Calculated properties

formula & space group & case & method & result \\
\hline
Hf$_2$NbGe$_2$ & P4/mbm, no. 127 & - & PBEsol & lowest optical phonon frequency at Γ (imaginary shown as negative) 85.88 1/cm \\
C$_6$Al$_2$Cl$_{10}$N$_2$Te$_4$ & P-1, no. 2 & - & PET-MAD-S 1.6+D3(BJ) (machine-learned potential) & lowest optical phonon frequency at Γ (imaginary shown as negative) 18.85 1/cm \\
γ-Ge$_2$SiN$_4$ & - & -2.25% (001) biaxial strain, out-of-plane dimension fixed & PBEsol & lowest optical phonon frequency at Γ (imaginary shown as negative) 144.0 1/cm; ⟨ε$_∞$⟩ 6.081; n$_{avg}$ (long-wavelength limit, mean over directions) 2.466 \\
Ni$_5$CuSb$_2$ & R-3m, no. 166 & - & PET-OMat-S (machine-learned potential) & lowest optical phonon frequency at Γ (imaginary shown as negative) 57.83 1/cm \\